Simulation summary

We ran r²SCAN on Be2Mg2ON2 (R-3m) and found that its B0 is 188 GPa. When Al2Ge (Pmma) is calculated with r²SCAN, the enthalpy of formation is 0.15 eV atom⁻¹. When AgPd4Mn (P4/mmm) is calculated with r²SCAN, the site magnetic moment (max.) is 4.19 μB, the magnetic polarization J is 0.00 T, the abs((N_↑ − N_↓)/(N_↑ + N_↓)) at EF is 0.00 % and the energy of the lowest non-ferromagnetic order relative to the ferromagnetic state is -17 meV per magnetic atom. We ran r²SCAN on Sn8Ca (P-3m1) and found that its B0 is 41 GPa. When PtGeO3 (P-1) is calculated with r²SCAN, the density ρ is 9.98 g/cm^3 and the N(EF) is 0.14 per eV per atom. When β-Li3PO4 (230) (Pmn21) is calculated with r²SCAN, the surface energy is 0.59 J/m^2. When CuNiCoCrH4 (112) (I-4m2) is calculated with r²SCAN, the E_vac − EF is 4.71 eV. When Ni14O13F2 (P-3m1) is calculated with r²SCAN+U+rVV10, the average volume per atom is 9.3 Å^3/atom. We ran r²SCAN on Ni9CoY2 (Immm) and found that its energy of the lowest non-ferromagnetic order relative to the ferromagnetic state is 185 meV per magnetic atom. When ordered Cs0.5Rb0.5Au (R-3m) (compare: mixture) is calculated with LDA against the same mixture relaxed again, the LDA energy relative to the mixture of competing phases is 140 meV per atom. We ran optB86b-vdW on ordered In0.5Al0.5S (P3m1) and found that its magnetic moment is 0.00 μB per atom. We ran r²SCAN+rVV10 on WIn2N2 (P63/mmc) and found that its density ρ is 9.66 g/cm^3, its formation energy ΔEcp relative to the most competing phases is 9 meV per atom, its cohesive energy is 4.99 eV atom⁻¹ and its N(EF) is 0.26 per eV per atom.